{"compound": "Nb₅Eu₂O₉", "space_group": "P4/mmm, #123", "method": "DFT (PBE)", "volume per atom [Å^3/atom]": 13.1}
{"compound": "Pt₂SeBr₂", "space_group": "I-4m2, #119", "method": "r²SCAN+rVV10", "volume per atom [Å^3/atom]": 24.3}